ωB97M-V/C-PCM//B3LYP-D4 predicts that H3PO4 + S(GeH3)(GeH2OH) → P(O)(OH)2(OGeH2OH) + SH(GeH3) (in water) (undissociated solutes at 1 mol L⁻¹ in pure water, no explicit solvent molecules) (remark: checked against only a few measurements) has a ΔG of reaction (25 °C) of 3.2 kJ/mol.

LC-ωPBE-D3(BJ)/SMD//B3LYP-D4 predicts that the aqueous reaction H2O2 + Si(OH)2(GeH3)2 → Si(OH)2(OOH)(GeH3) + GeH4 (undissociated molecules at 1 mol/L in pure water, no explicit solvent) (remark: checked against only a few measurements) has a ΔG of reaction (25 °C) of -74.7 kJ/mol.

ωB97M-V/C-PCM//B3LYP-D4 gives S(O)2(OH)(OOH) + SiH(SiH3)3 → H2SO4 + Si(OH)(SiH3)3 (in water) (undissociated solutes at 1 mol L⁻¹ in pure water, no explicit solvent molecules) (remark: checked against only a few measurements) a ΔG of reaction (25 °C) of -410.4 kJ/mol.

PBE0-D3(BJ)/SMD//B3LYP-D4 gives the aq. reaction forming Ti(OH)3(NH2) plus TiF(OH)3 from HF plus Ti(OH)3(NHTi(OH)3) (undissociated solutes at 1 mol L⁻¹ in pure water, no explicit solvent molecules) (remark: checked against only a few measurements; the continuum hydrates HF too weakly) a ΔG of reaction (25 °C) of -119.4 kJ/mol.

DLPNO-CCSD(T)/CBS//B3LYP-D4 plus ωB97M-V/SMD solvation gives the aqueous reaction H2O + H8O7Si5 (SMILES O[Si]12O[SiH2]O[SiH](O[SiH2]O1)O[SiH2]O2) → H10O8Si5 (SMILES O[SiH2]O[SiH]1O[SiH2]O[Si](O)(O)O[SiH2]O1) (undissociated solutes at 1 mol L⁻¹ in pure water, no explicit solvent molecules) (remark: checked against only a few measurements) a ΔG of reaction (25 °C) of 20.2 kJ/mol.

ωB97M-V/C-PCM//B3LYP-D4 predicts that the aqueous reaction H2SO4 + In(OH)2(OIn(OH)2(H2O))(H2O) → S(O)2(OH)(OIn(OH)2(H2O)) + In(OH)3(H2O) (undissociated solutes at 1 mol L⁻¹ in pure water, no explicit solvent molecules) (remark: checked against only a few measurements) has a ΔG of reaction (25 °C) of -23.2 kJ/mol.

ωB97M-V/SMD//B3LYP-D4 predicts that the transformation of H3PO4 + Si(OH)2(GeH3)2 into Si(OH)2(GeH3)(OP(O)(OH)2) + GeH4 with H2O as the solvent (undissociated solutes at 1 mol L⁻¹ in pure water, no explicit solvent molecules) (remark: checked against only a few measurements) has a ΔG of reaction (25 °C) of -107.0 kJ/mol and an electronic energy change of the reaction of -109.2 kJ/mol.

DLPNO-CCSD(T)/CBS//B3LYP-D4 plus ωB97M-V/SMD solvation gives the aqueous reaction Si(OH)3(CH=CH2) + H2O → CH2(=CH2) + Si(OH)4 (undissociated molecules at 1 mol/L in pure water, no explicit solvent) (remark: checked against only a few measurements) a ΔG of reaction (25 °C) of -103.4 kJ/mol.

ωB97M-V/C-PCM//B3LYP-D4 predicts that the aqueous reaction H3PO4 + Si(OH)3(OSi(OH)2(OSi(OH)3)) → Si(OH)2(OSi(OH)3)(OP(O)(OH)2) + Si(OH)4 (undissociated molecules at 1 mol/L in pure water, no explicit solvent) (remark: checked against only a few measurements) has a ΔG of reaction (25 °C) of -0.2 kJ/mol.

ωB97M-V/SMD//B3LYP-D4 predicts that the aqueous reaction H2SO4 + Si(OH)3(N(SiH3)2) → Si(OH)3(OS(O)2(OH)) + SiH3(NHSiH3) (undissociated molecules at 1 mol/L in pure water, no explicit solvent) (remark: checked against only a few measurements) has a ΔG of reaction (25 °C) of -25.3 kJ/mol and an electronic energy change of the reaction of -23.3 kJ/mol.

PBE0-D3(BJ)/SMD//B3LYP-D4 predicts that HF + InCl2(AsH2)(H2O) → AsH3 + InFCl2(H2O) (in water) (undissociated solutes at 1 mol L⁻¹ in pure water, no explicit solvent molecules) (remark: checked against only a few measurements; the continuum hydrates HF too weakly) has a ΔG of reaction (25 °C) of 27.5 kJ/mol.

ωB97M-V/SMD//B3LYP-D4 predicts that CH3C(O)OOH + SiH2(OH)(SiH3) → CH3COOH + SiH2(OH)(OSiH3) (in water) (undissociated solutes at 1 mol L⁻¹ in pure water, no explicit solvent molecules) (remark: checked against only a few measurements) has a ΔG of reaction (25 °C) of -540.4 kJ/mol and an electronic energy change of the reaction of -548.2 kJ/mol.

ωB97M-V/C-PCM//B3LYP-D4 predicts that the aqueous reaction SiHF3 + H2O2 → H2O + SiF3(OH) (undissociated molecules at 1 mol/L in pure water, no explicit solvent) (remark: checked against only a few measurements) has a ΔG of reaction (25 °C) of -440.4 kJ/mol.

DLPNO-CCSD(T)/CBS//B3LYP-D4 plus ωB97M-V/SMD solvation predicts that the reaction between HF and Zn(OH)(OIn(OH)2(H2O))(H2O)2 in water yielding In(OH)3(H2O) and ZnF(OH)(H2O)2 (undissociated solutes at 1 mol L⁻¹ in pure water, no explicit solvent molecules) (remark: checked against only a few measurements; the continuum hydrates HF too weakly) has a ΔG of reaction (25 °C) of 4.6 kJ/mol.

r2SCAN-D4/SMD//B3LYP-D4 gives the aqueous reaction CH3C(O)OOH + SiH2F(SiH3) → CH3COOH + SiH2F(OSiH3) (undissociated molecules at 1 mol/L in pure water, no explicit solvent) (remark: checked against only a few measurements) a ΔG of reaction (25 °C) of -518.0 kJ/mol.

r2SCAN-D4/SMD//B3LYP-D4 gives the aqueous reaction H2O2 + Ge(GeH3)4 → H2O + Ge(GeH3)3(OGeH3) (undissociated molecules at 1 mol/L in pure water, no explicit solvent) (remark: checked against only a few measurements) a ΔG of reaction (25 °C) of -323.1 kJ/mol.

ωB97M-V/C-PCM//B3LYP-D4 predicts that the aqueous reaction Si(OH)(CH3)3 + H3PO4 → Si(CH3)3(OP(O)(OH)2) + H2O (undissociated molecules at 1 mol/L in pure water, no explicit solvent) (remark: checked against only a few measurements) has a ΔG of reaction (25 °C) of -7.2 kJ/mol.

LC-ωPBE-D3(BJ)/SMD//B3LYP-D4 predicts that the aq. reaction forming GeBr(OH)3 plus Ge(OH)4 from HBr plus Ge(OH)3(OGe(OH)3) (undissociated solutes at 1 mol L⁻¹ in pure water, no explicit solvent molecules) (remark: checked against only a few measurements) has a ΔG of reaction (25 °C) of -35.6 kJ/mol.

DLPNO-CCSD(T)/CBS//B3LYP-D4 plus ωB97M-V/SMD solvation gives the aqueous reaction H2O + Ti(OH)3(OSi(OH)3) → Si(OH)4 + Ti(OH)4 (undissociated molecules at 1 mol/L in pure water, no explicit solvent) (remark: checked against only a few measurements) a ΔG of reaction (25 °C) of 8.7 kJ/mol.

r2SCAN-D4/SMD//B3LYP-D4 predicts that Br2 + Ga(OH)2(AsH2)(H2O) → AsH2Br + GaBr(OH)2(H2O) (in water) (undissociated solutes at 1 mol L⁻¹ in pure water, no explicit solvent molecules) (remark: checked against only a few measurements) has a ΔG of reaction (25 °C) of -218.6 kJ/mol.

r2SCAN-D4/SMD//B3LYP-D4 predicts that HCl + Ge(OH)3(OGeF3) → GeF3Cl + Ge(OH)4 (in water) (undissociated solutes at 1 mol L⁻¹ in pure water, no explicit solvent molecules) (remark: checked against only a few measurements) has a ΔG of reaction (25 °C) of -22.2 kJ/mol.

PBE0-D3(BJ)/SMD//B3LYP-D4 predicts that the aqueous reaction H2O + Si(OH)3(OGa(OH)2(H2O)) → Si(OH)4 + Ga(OH)3(H2O) (undissociated molecules at 1 mol/L in pure water, no explicit solvent) (remark: checked against only a few measurements) has a ΔG of reaction (25 °C) of 12.4 kJ/mol.

r2SCAN-D4/SMD//B3LYP-D4 predicts that H2O + SiF2(OH)(SiH3) → SiF2(OH)2 + SiH4 (in water) (undissociated solutes at 1 mol L⁻¹ in pure water, no explicit solvent molecules) (remark: checked against only a few measurements) has a ΔG of reaction (25 °C) of -122.1 kJ/mol.

r2SCAN-D4/SMD//B3LYP-D4 gives CH3C(O)OOH + SiHF2(SiH3) → CH3COOH + SiHF2(OSiH3) (in water) (undissociated solutes at 1 mol L⁻¹ in pure water, no explicit solvent molecules) (remark: checked against only a few measurements) a ΔG of reaction (25 °C) of -536.1 kJ/mol.

PBE0-D3(BJ)/SMD//B3LYP-D4 predicts that the aqueous reaction HF + Si(OH)3(OSiF(OH)2) → SiF2(OH)2 + Si(OH)4 (undissociated molecules at 1 mol/L in pure water, no explicit solvent) (remark: checked against only a few measurements; the continuum hydrates HF too weakly) has a ΔG of reaction (25 °C) of -25.4 kJ/mol.

ωB97M-V/C-PCM//B3LYP-D4 predicts that H2O + GeCl3(OGeH3) → GeH3(OH) + GeCl3(OH) (in water) (undissociated solutes at 1 mol L⁻¹ in pure water, no explicit solvent molecules) (remark: checked against only a few measurements) has a ΔG of reaction (25 °C) of 4.3 kJ/mol.

DLPNO-CCSD(T)/CBS//B3LYP-D4 plus ωB97M-V/SMD solvation predicts that HF + GeF3(SiH3) → GeF4 + SiH4 (in water) (undissociated solutes at 1 mol L⁻¹ in pure water, no explicit solvent molecules) (remark: checked against only a few measurements; the continuum hydrates HF too weakly) has a ΔG of reaction (25 °C) of 12.6 kJ/mol.

r2SCAN-D4/SMD//B3LYP-D4 predicts that H2O2 + Si(OH)3(OHfF3) → HfF3(OOH) + Si(OH)4 (in water) (undissociated solutes at 1 mol L⁻¹ in pure water, no explicit solvent molecules) (remark: checked against only a few measurements) has a ΔG of reaction (25 °C) of -1.6 kJ/mol.

ωB97M-V/C-PCM//B3LYP-D4 gives the aqueous reaction H3PO4 + Y(OH)2(OYCl2(H2O))(H2O) → YCl2(OP(O)(OH)2)(H2O) + Y(OH)3(H2O) (undissociated solutes at 1 mol L⁻¹ in pure water, no explicit solvent molecules) (remark: checked against only a few measurements) a ΔG of reaction (25 °C) of 8.3 kJ/mol.

r2SCAN-D4/SMD//B3LYP-D4 gives SiHF(SiH3)2 + H2O2 → SiHF(SiH3)(OSiH3) + H2O (in water) (undissociated solutes at 1 mol L⁻¹ in pure water, no explicit solvent molecules) (remark: checked against only a few measurements) a ΔG of reaction (25 °C) of -515.2 kJ/mol.

r2SCAN-D4/SMD//B3LYP-D4 predicts that H2O + S(GeH3)(GeH2OH) → GeH2(OH)2 + SH(GeH3) (in water) (undissociated solutes at 1 mol L⁻¹ in pure water, no explicit solvent molecules) (remark: checked against only a few measurements) has a ΔG of reaction (25 °C) of 8.8 kJ/mol.

LC-ωPBE-D3(BJ)/SMD//B3LYP-D4 gives CH3C(O)OOH + GeH2(SiH3)2 → CH3COOH + GeH(OH)(SiH3)2 (in water) (undissociated solutes at 1 mol L⁻¹ in pure water, no explicit solvent molecules) (remark: checked against only a few measurements) a ΔG of reaction (25 °C) of -350.7 kJ/mol.